DFT results

* manganese zinc fluoride (Mn3ZnF8) (C222), neutral F-site vacancy (site 1 of 3), 36-atom cell: PBEsol (remark: not the ground state) total spin moment ms of the cell 44 μ_B, largest single-site spin moment (m_max) 4.372 μ_B
* lithium thallium bismuth chloride (Li2TlBiCl6) (R-3), neutral Tl interstitial, 30-atom cell: PBEsol total spin moment ms of the cell 1 μ_B, largest single-site spin moment (m_max) 0.339 μ_B
* I (P2/c), neutral I interstitial, 32-atom cell: LDA (remark: doubtful) total spin moment ms of the cell 0.010 μ_B, largest single-site spin moment (m_max) 0.000 μ_B
* Mg2CeNi9 (R-3m), Co substituting for Ni (site 1 of 3), 1 in 36: r²SCAN (remark: doubtful) total spin moment ms of the cell 11.63 μ_B
* nickel tetrafluoride (P-1), O-for-F substitution (3-fold site), 1 in 28: r2SCAN+rVV10 total spin moment ms of the cell 15 μ_B, largest single-site spin moment (m_max) 1.822 μ_B
* kesterite CZTSe (I-4), Nb-for-Cu substitution (site 1 of 2), 1 in 10: PBEsol (remark: doubtful: the moment doesn't fit the electron count, so bands are partly filled on this k-mesh) total spin moment ms of the cell 0.881 μ_B, largest single-site spin moment (m_max) 0.491 μ_B
* L21 MnCu2Al, Si-for-Al substitution, 25% Si: BEEF-vdW total spin moment ms of the cell 14.48 μ_B, largest single-site spin moment (m_max) 3.586 μ_B
* wolframite nickel tungstate, Sc-for-W substitution, 1 in 4: PBEsol (remark: not the ground state) total spin moment ms of the cell 5 μ_B, largest single-site spin moment (m_max) 1.279 μ_B
* Sr2MgRhO6 (I4/m), neutral Sr vacancy, 30-atom cell: vdW-DF-C09 (remark: not the ground state; doubtful: the smearing may have much effect on the result) total spin moment ms of the cell 0.034 μ_B, largest single-site spin moment (m_max) 0.006 μ_B
* YTlGeBr6 (P312), neutral Br interstitial, 27-atom cell: PBEsol (remark: doubtful) total spin moment ms of the cell 0.500 μ_B, largest single-site spin moment (m_max) 0.106 μ_B
* Cd2HgZnSe4 (Amm2), neutral Hg vacancy, 32-atom cell: HISS (remark: doubtful) total spin moment ms of the cell 2 μ_B
* Al7P4As3 (Cm), neutral Al-site vacancy (site 4 of 7), 42-atom cell: r²SCAN total spin moment ms of the cell 3 μ_B, largest single-site spin moment (m_max) 0.374 μ_B
* calcium lanthanum chromium oxide (CaLa2CrO6) (R-3), W-for-Cr substitution, 1 in 4: HSE06 total spin moment ms of the cell 8 μ_B, largest single-site spin moment (m_max) 2.367 μ_B
* NaLiMnS2 (P1), neutral Li-on-Na antisite, 30-atom cell: mBEEF total spin moment ms of the cell 0.000 μ_B, largest single-site spin moment (m_max) 4.367 μ_B
* double perovskite MgLa2GeO6, Cu-for-Mg substitution, 1 in 4: TASK total spin moment ms of the cell 1 μ_B, largest single-site spin moment (m_max) 0.675 μ_B
* Ga4Al2N5P (Cm), neutral Ga-site vacancy (site 3 of 4), 36-atom cell: PBEsol+SOC (remark: doubtful) total spin moment ms of the cell 1.038 μ_B